Computed values

Formula; Space group; System; Method; Calculated VBM–CBM gap [eV]
AlAuS2; C2/c; -1.5% (001) biaxial strain; HSE06; 1.49